First-principles data

r2SCAN+D3(BJ) run on beta-HgS finished: bulk modulus K = 61 GPa; vs experiment: HgS (α (cinnabar), P3121): bulk modulus 19.4 GPa (298 K)
DFT (PBEsol) run on HfS2 [Pca21, no. 29] finished: bulk modulus K = 101 GPa; vs experiment: HfS2 (P-3m1): bulk modulus 31.9 GPa
DFT (r2SCAN) run on TiNb4 [C2/m, no. 12] finished: bulk modulus K = 162 GPa
hybrid DFT (HSE06) run on ZrScGa4 [P6/mmm] finished: bulk modulus K = 81 GPa